With RPBE ΔSCF on r2SCAN+rVV10 geometries, we obtain for a Hf atom (bonded to 3 N and C, and to 2 Ir of the surface) of intact adsorbed HfCp(NMe2)3 on bare Ir(111) (coverage 0.98 per nm²) (remark: not checked against measurements; partly dissociated, with a bond stretched by over 18%; less sure for a transition metal in a compound) a core-level Hf 4f7/2 binding-energy shift (relative to Hf bonded to 3 N and 5 C in gaseous HfCp(NMe2)3, after adding the adsorbate-free surface's work function) of 0.21 eV.